Simulation summary

* WSiC2 (P3m1): GGA-PBE DOS near EF (about ±0.2 eV) 0.269 states/eV per atom, mean Fermi speed 4.619 10⁵ m/s
* beta-stannous fluoride (001), 12.4 Å thick: PET-MAD-S 1.6 (machine-learned potential) (remark: doubtful: the cells may differ in a second way, such as a distortion that only some of them made, so their differences needn't come from the stated change) surface energy σ 0.1 J/m2
* InAlN2 (Pmc21), (010) surface, 11.6 Å film: PBE0@PBE calculated VBM–CBM gap 2.7 eV; vs experimental value: Al0.5In0.5N (alloy, wurtzite, P63mc): optical gap = 2.56 eV (film, sputtered on sapphire, degenerate n-type 10^20-10^21 cm-3, Burstein-Moss shifted)
* SnSi₅Ge₆ (P3m1), neutral Ge vacancy defect (Vac_Ge) (site 1 of 6), 36-atom supercell, referenced to the pure elements: GGA-PBE (remark: doubtful: it includes the strain energy of another functional's geometry) E_form 2.2 eV
* ordered Ga₀.₅Al₀.₅P (R3m), S-on-P substitution (S_P) (next to 3 Al and 1 P), site fraction 1/14: MACE-MPA-0 (machine-learned potential) substitution energy -0.3 eV
* C15 LaNi₂ (Fd3̄m), Zn-on-Ni substitution (Zn_Ni), site fraction 1/16: GGA-PBE lattice parameter a 7.410 Å, average distance from the impurity site to the 6 nearest atoms 2.611 Å, per-atom volume change ΔV/V0 1.542 %
* ordered Hf₀.₇₅Zr₀.₂₅O₂ (P4̄2m), neutral Zr antisite on the Hf site (Zr_Hf) (site 2 of 2), 24-atom supercell, referenced to the pure elements: GGA-PBEsol (remark: doubtful) E_form 0.3 eV
* wurtzite GaN (P63mc), (10-10) surface, 5.5 Å film: PBE0@PBE VBM depth below vacuum 7.0 eV; vs experimental value: GaN (P63mc): ionisation energy = 7.5 eV (p-type; sum of electron affinity and band gap)
* LuScSbBi (112̄0) (R3m), 6.4 Å thick: GGA-PBE electron affinity (EA) 4.0 eV
* LaScTe₃ (P3m1), atomically thin sheet, 1-layer-thick film: PBE+D3(BJ) (remark: doubtful) VBM depth below vacuum 5.0 eV
* Cu3Au-type Ni₃Mn (111), 6.1 Å thick: GGA-PBEsol E_vac − EF 5.0 eV
* MgCd₂SeTe₂ (010) (Cm), 6.7 Å thick: LAK electron affinity (EA) 3.5 eV
* ordered PbMo₀.₅W₀.₅O₄ (I4̄): LDA+U atomic volume 14 Å3/atom
* Ga₆AsSb₅ (P3m1), neutral Sb vacancy defect (Vac_Sb) (site 1 of 5), 36-atom supercell, referenced to the pure elements: SevenNet-0+D3(BJ) (machine-learned potential) E_form 1.9 eV
* CSi₃ (112̄0) (P3m1), 10.1 Å thick: LDA E_vac − EF 4.8 eV
* In2AlP2As (P3m1), (11-20) surface, 4.2 Å film: PET-OMat-S (machine-learned potential) surface energy σ 0.4 J/m2
* Al₆InGeP₆As₂ (P1), small pair separation: CHGNet 0.3.0 (machine-learned potential) pair association energy (negative favors association) 0.006 eV
* ordered CdS₀.₈Se₀.₂ (100) (Imm2), 8.3 Å thick: r²SCAN avg. NN distance rNN 2.503 Å, film thickness (nucleus to nucleus) 6.990 Å, shortest interatomic distance d_min 2.472 Å
* zinc-blende InP (F-43m): HSE06@PBE calculated VBM–CBM gap 1.3 eV; vs experimental value: band gap = 1.35 eV (cubic (-43m))
* Mg₃ZnCd₂S₃Se₃ (Cm): PET-MAD-S 1.6 (machine-learned potential) incompressibility 55 GPa
* β1-NiZn (110), 9.6 Å thick: GGA-PBE E_vac − EF 4.4 eV
* Al₅GaAs₂Sb₄ (C2): LDA enthalpy of formation -0.2 eV per atom
* ordered In₀.₅Ga₀.₅Se (Pm), atomically thin sheet, 2 monolayers: CHGNet 0.3.0+D3(BJ) (machine-learned potential) cleaving energy 0.4 J/m2
* CdSnTe₃ (112̄0) (R3m), 8.7 Å thick: LDA electron affinity (EA) 4.3 eV